Task: estimate the r2SCAN+rVV10 result for a Cr interstitial defect (Cr_i) in rhombohedral GeTe (remark: a lower state may be missing).
Answer: unpaired electrons (charge +2) 4, unpaired electrons (charge +1) 5, unpaired electrons (charge 0) 4, local moment on the Cr atom (charge +2, in its PAW sphere) 3.25 μB, local moment on the Cr atom (charge +1, in its PAW sphere) 3.42 μB and local moment on the Cr atom (charge 0, in its PAW sphere) 3.28 μB

Task: estimate the r2SCAN meta-GGA result for C substituting for O (C_O) in β-Ga2O3 (C2/m, no. 12) (on the 4i site with 3 Ga neighbours at a mean 1.87 Å).
Answer: unpaired electrons (charge +4) 0.0, unpaired electrons (charge +3) 1, unpaired electrons (charge +2) 0.0, unpaired electrons (charge +1) 1, unpaired electrons (charge 0) 0.0 and unpaired electrons (charge -1) 1

Q: What does r2SCAN meta-GGA give for a Cl interstitial defect (Cl_i) in α-BeO (remark: the spin is unsure; a lower state may be missing)?
A: The unpaired electrons (charge +2) is 1 and the local moment on the Cl atom (charge +2, in its PAW sphere) is 0.24 μB.

Q: What does r2SCAN meta-GGA give for Mg substituting for Ga (Mg_Ga) in ZnInGaO4 (R3m, no. 160)?
A: The unpaired electrons (charge 0) is 1 and the unpaired electrons (charge -1) is 0.0.

Q: What does r2SCAN+rVV10 give for a Si interstitial defect (Si_i) in 2H-WS2 (remark: the spin is unsure; a lower state may be missing)?
A: The unpaired electrons (charge +2) is 0.0, the unpaired electrons (charge +1) is 1, the unpaired electrons (charge 0) is 0.0 and the unpaired electrons (charge -2) is 0.0.

Task: estimate the r2SCAN meta-GGA result for a Ta interstitial defect (Ta_i) in wurtzite AlN (P6_3mc, no. 186) (remark: the spin is unsure; a lower state may be missing; the guest may have taken a host atom's site).
Answer: unpaired electrons (charge +4) 1 and local moment on the Ta atom (charge +4, in its PAW sphere) 0.40 μB

Q: What does r2SCAN meta-GGA give for Ag substituting for Ga (Ag_Ga) in CuAu-I Ga0.5Al0.5As (an ordered alloy) (remark: the spin is unsure)?
A: The unpaired electrons (charge 0) is 2, the unpaired electrons (charge -1) is 1, the unpaired electrons (charge -2) is 0.0, the local moment on the Ag atom (charge 0, in its PAW sphere) is 0.20 μB and the local moment on the Ag atom (charge -1, in its PAW sphere) is 0.11 μB.

Q: What does r2SCAN meta-GGA give for Ti substituting for Ta (Ti_Ta) in B-Ta2O5?
A: The unpaired electrons (charge -1) is 0.0, the unpaired electrons (charge -2) is 1 and the local moment on the Ti atom (charge -2, in its PAW sphere) is 0.60 μB.

Q: What does r2SCAN meta-GGA give for As substituting for N (As_N) in BN (F-43m, no. 216) (remark: the spin is unsure)?
A: The unpaired electrons (charge +1) is 1, the unpaired electrons (charge 0) is 0.0 and the local moment on the As atom (charge +1, in its PAW sphere) is 0.23 μB.

Task: estimate the r2SCAN+rVV10 result for Ru substituting for As (Ru_As) in As2Se3 (C2/m, no. 12) (on the 4i site with 6 Se neighbours at a mean 2.68 Å) (remark: the spin is unsure).
Answer: unpaired electrons (charge +1) 2, unpaired electrons (charge 0) 1, unpaired electrons (charge -1) 0.0, unpaired electrons (charge -3) 0.0, local moment on the Ru atom (charge +1, in its PAW sphere) 0.87 μB and local moment on the Ru atom (charge 0, in its PAW sphere) 0.61 μB

Q: What does r2SCAN+rVV10 give for Cl substituting for Se (Cl_Se) in 2H-MoSe2 (remark: the spin is unsure)?
A: The unpaired electrons (charge +1) is 0.0, the unpaired electrons (charge 0) is 1, the unpaired electrons (charge -1) is 2, the local moment on the Cl atom (charge 0, in its PAW sphere) is 0.04 μB and the local moment on the Cl atom (charge -1, in its PAW sphere) is 0.06 μB.

Q: What does r2SCAN meta-GGA give for a Si interstitial defect (Si_i) in zinc-blende ZnSe (remark: the spin is unsure; a lower state may be missing; the guest may have taken a host atom's site)?
A: The unpaired electrons (charge +4) is 0.0.

Task: estimate the r2SCAN meta-GGA result for N substituting for S (N_S) in zinc-blende CdS (remark: the spin is unsure).
Answer: unpaired electrons (charge +3) 2, unpaired electrons (charge +2) 1, unpaired electrons (charge +1) 0.0, unpaired electrons (charge 0) 1 and unpaired electrons (charge -1) 0.0

Q: What does r2SCAN meta-GGA give for Ga substituting for Si (Ga_Si) in α-quartz SiO2?
A: The unpaired electrons (charge 0) is 1 and the unpaired electrons (charge -1) is 0.0.

Q: What does r2SCAN+rVV10 give for a Ni interstitial defect (Ni_i) in zinc-blende InP (remark: a lower state may be missing)?
A: The unpaired electrons (charge +1) is 1, the unpaired electrons (charge 0) is 0.0 and the local moment on the Ni atom (charge +1, in its PAW sphere) is 0.59 μB.

Q: What does r2SCAN+rVV10 give for Si on As's site in In3AlAs4 (P-43m) (an ordered alloy)?
A: The unpaired electrons (charge 0) is 1, the unpaired electrons (charge -1) is 0.0 and the local moment on the Si atom (charge 0, in its PAW sphere) is 0.12 μB.